HISS gives the (100) surface of Mg5S4Se (space group I4/mmm) (5.6 Å film) an ionization energy of 4.7 eV. r2SCAN meta-GGA predicts that Fe2PtNi4(010) surface (space group Cm) (5.1 Å thick film) has a net magnetic moment of 1.4 μB/atom. HSE06 hybrid DFT gives V_{Zn}× (site 1 of 2) in ordered Hg0.6Zn0.4Te (space group Cm) (30-atom simulation cell) a calculated widest gap near the Fermi level of 0.553 eV and a calculated gap between filled and empty levels of 0.000 eV. r2SCAN meta-GGA predicts that TaPtGe (space group P21/m) has a volume of 16 Å³/atom. HISS gives a neutral Te vacancy in a sheet of RhTeBr (36-atom cell) (remark: doubtful: the k-mesh, or the interpolation on it, may be too coarse) an electron affinity of 5.8 eV. DFT (PBEsol) gives Al_{Zn} in La2ZnN2 (space group I4/mmm) (1/5 substitution) a substitution energy of -0.8 eV. BEEF-vdW predicts that Ti_{In} (site 2 of 6) in In6GaN2As5 (space group Cm) (1/18 substitution) has a density of states within about 0.4 eV of the Fermi level of 0.155 states/eV per atom, a spin polarisation near the Fermi level of 13.17 %, a net spin moment of the cell of 0.234 μB and a largest spin moment on one atom of 0.205 μB. r²SCAN+D3(BJ)-ATM predicts that CdAl2Te4 (space group P-42m) has a calculated widest gap near the Fermi level of 1.958 eV and a calculated gap between filled and empty levels of 1.958 eV. optB86b-vdW predicts that V_{Pd}× in Mg3Pd4Al (space group I4/mmm) (32-atom cell, μi = μi(pure element)) (remark: doubtful: it includes the strain energy of another functional's geometry) has a formation energy of 1.7 eV. r2SCAN meta-GGA predicts that ordered NbAs0.25P0.75 (space group Pm) has a lattice constant a of 6.727 Å, a lattice constant b of 3.370 Å and a lattice constant c of 12.04 Å. AM05 predicts that V_{In}× (site 3 of 3) in KIn5S8 (space group C2/m) (28-atom simulation cell) (remark: doubtful: the cell, or its vacuum, may be too small for this result) has a largest spin moment on one atom of 0.237 μB. r2SCAN meta-GGA predicts that Ga_{Zn} in ordered Cd0.5Zn0.5SiP2 (space group I-4) (1/5 substitution) has a lattice constant a of 5.524 Å, a lattice constant c of 10.53 Å, a mean distance from the doped site to its 4 nearest neighbours of 2.403 Å and a change in volume per atom of 0.059 %. HSE06 hybrid DFT gives a two-dimensional (2D) nanosheet of CoSe a work function of 4.6 eV. r2SCAN meta-GGA predicts that Cd_{Zn} in SrPtZn (space group Pnma) (Cd doping level: 25%) has a lattice constant a of 7.461 Å, a lattice constant b of 4.490 Å, a lattice constant c of 8.028 Å, a mean distance from the doped site to its 4 nearest neighbours of 2.817 Å and a change in volume per atom of 3.045 %. PET-OMAD-S (machine-learned potential) predicts that a neutral Sc vacancy (site 2 of 2) in Sc4GeC2Bi (space group P-6m2) (32-atom cell, from the pure elements) has a formation energy of 5.2 eV. rVV10 predicts that Cr_{V} (6-fold site) in ordered MoVS0.5Te3.5 (space group P3m1) (1/6 substitution) has a substitution energy of 0.6 eV. DFT (PBEsol) predicts that CaY4Rh5(110) surface (space group P4/mmm) (7.2 Å thick film) has a surface energy of 1.4 J/m2. DFT (PBEsol) gives a neutral H interstitial in K3NaS2O8 (space group P-3m1) (28-atom cell) a largest shift of a host atom of 0.978 Å. DFT (PBEsol) gives Pd2Sn3(0001) surface (space group P63/mmc) (13.0 Å thick film) a surface energy of 0.9 J/m2. r2SCAN meta-GGA predicts that CaIn2O4 (space group Cmcm) (remark: doubtful) has a hole mass (harmonic mean over directions) of 1.313 m_e. r2SCAN meta-GGA gives Fe3Pt4Ni2 (space group C2/m) a formation energy of -0.3 eV/atom. r2SCAN meta-GGA predicts that MnFeGe (space group Pmmn) has a lattice constant a of 3.143 Å, a lattice constant b of 3.878 Å, a lattice constant c of 6.581 Å, a density of 7.593 g/cm³, a mean distance to the nearest neighbour of 2.454 Å and a shortest distance between two atoms of 2.439 Å. HSE06 hybrid DFT predicts that TaPd3(001) surface (space group Pmmn) (14.5 Å thick film) (remark: doubtful: it includes the strain energy of another functional's geometry) has a surface energy of 1.8 J/m2. SCAN+rVV10 gives ordered BiI2.5Br0.5 (space group P1) a volume of 42 Å³/atom.